Calculated properties

CdLi2GeSe2Te2 (Aem2)
functional: DFT (LDA)
remark: doubtful: it includes the strain energy of another functional's geometry
E − E(Fmm2 ordering): 84.06 meV per atom

Ga2In2Te3S (Cm)
functional: DFT-r2SCAN
remark: doubtful: the cells may differ in a second way, such as a distortion that only some of them made, so their differences needn't come from the stated change
E − E(Fmm2 ordering): -0.220 meV per atom